According to r2SCAN+rVV10, the reaction O-H* + Hf(OiPr)4 → O-Hf(OiPr)3* + iPrOH (Hf(OiPr)4 = tetraisopropoxohafnium) at a full inhibitor layer of acetic acid (bound by AcOH + OH* → C2H3O2* + H2O; 3.4 per nm²) on amorphous SiO2 with 4.1 OH per nm² (1.45 nm² cell) (remark: not checked against measurements; one patch of a glass that a learned potential made; the separated products may be too high; the slab has a lower form) has a reaction energy including product desorption, relative to the separated reactants of -0.74 eV.
At the rev-vdW-DF2 level, the reaction Sc(CH3)Cp2* + H* → ScCp2* + CH4* on Al/Sc-terminated Al3Sc(111) (remark: this method puts whole depositions too far uphill) shows a reaction energy for separately adsorbed reactants and products of -0.24 eV.
At the r2SCAN+rVV10//rev-vdW-DF2 level, the reaction Al(C2H5)(dmap)* → Al(dmap)* + C2H5* on Al-terminated θ-CuAl2(001) (dmap: 1-dimethylamino-2-propoxide) (remark: this method puts whole depositions too far uphill) shows a reaction energy for separately adsorbed reactants and products of 0.24 eV.
At the r2SCAN+rVV10 level, the reaction Al-O + H2O → Al-OH + H-O of one molecule with one Al-O bond in non-crystalline HfAl₂O₅ (single site chosen for a low-energy TS and product: bond length 1.73 Å, Al under attack bound to 4 O, departing O bound to 3 Al with angles of 116° and 125° to that bond) (remark: this method missed its lab check on reaction energies; a learned potential made the glass; other bonds change too; the search is unsure in glasses with a metal; the molecule falls apart with next to no barrier; the attacked bond doesn't fully break) shows an energy change on reaction, starting from the free gas and the gas-free glass (negative when favoured) of -0.92 eV.
According to r2SCAN+rVV10, the reaction Hf-O + H2 → Hf-H + H-O of one molecule with one Hf-O bond in amorphous HfSiO4 (lowest found in a search over such bonds) (remark: this method missed its lab check on reaction energies; a learned potential made the glass; the search is unsure in glasses with a metal; the attacked bond doesn't fully break) has an energy change on reaction, starting from the free gas and the gas-free glass (negative when favoured) of 0.17 eV.
According to r2SCAN+rVV10, the reaction Al-N + HF → Al-F + H-N of one molecule with one Al-N bond in amorphous AlN (at one 2.09 Å bond picked for a low transition state, with the attacked Al bonded to 4 N, and the leaving N to 4 Al at angles of 107°, 107° and 130° to the bond) (remark: this method missed its lab check on reaction energies; a learned potential made the glass; other bonds change too; the search is unsure in glasses with a metal; the molecule falls apart with no barrier) has an energy change on reaction, starting from the free gas and the gas-free glass (negative when favoured) of -2.20 eV.
At the rev-vdW-DF2//r2SCAN+rVV10 level, the reaction O-H* + HfCp(NMe2)3 → O-Hf(C5H5)(NMe2)2* + HNMe2 (HfCp(NMe2)3 = (cyclopentadienyl)tris(dimethylamido)hafnium) at a full inhibitor layer of trichloro(propyl)silane (bound by Si(nPr)Cl3 + H* → SiC3H7Cl2* + HCl; 2.5 per nm²) on amorphous HfO₂ surface bearing 6.7 OH groups per nm² (simulation cell cross-section 1.19 nm²) (remark: not checked against measurements; one patch of a glass that a learned potential made) shows a reaction energy including product desorption, relative to the separated reactants of 1.47 eV.
At the r2SCAN+rVV10//rev-vdW-DF2 level, Cl–H bond scission of HCl* to Cl* + H* over the Si termination of NbSi₂(101̄2) (remark: not checked against measurements) shows a reaction energy for separately adsorbed reactants and products of -1.86 eV.